Computed values

Calculations on an O atom (bonded to C, and to Al of the surface) of intact adsorbed HCOOH on clean Al(111) (θ = 0.91 nm⁻²) with r2SCAN+rVV10 yield a d(O–C) of 1.36 Å, an oxygen–aluminum bond distance to the surface of 1.80 Å and a perpendicular height above the outermost heavy atom of the adsorbate-free substrate of 1.9 Å.
With r2SCAN+rVV10, we obtain for an O atom (bonded to C, and to Ti of the surface) of intact adsorbed EtCOOH on hydroxyl-covered anatase TiO2(001) with a terminal OH density of 4.7 × 10¹⁴ cm⁻² (θ = 0.78 nm⁻²) (remark: the real surface's full reconstruction is left out) a d(O–C) of 1.26 Å, an oxygen–titanium bond distance to the surface of 2.01 Å and a perpendicular height above the outermost heavy atom of the adsorbate-free substrate of 0.4 Å.
Calculations on an O atom (bonded to C and Ru, and to 2 Mo of the surface) of intact adsorbed Ru(acac)3 on clean Mo(110) (θ = 0.65 nm⁻²) with r2SCAN+rVV10 (remark: partly dissociated, with a bond stretched by over 18%; at best metastable, as a reacted form is lower) yield a d(O–C) of 1.42 Å, a d(O–Ru) of 2.32 Å, a closest O–Mo contact distance to the surface of 2.17 Å, a length of the longest bond from oxygen to surface molybdenum of 2.20 Å and a perpendicular height above the outermost heavy atom of the adsorbate-free substrate of 1.8 Å.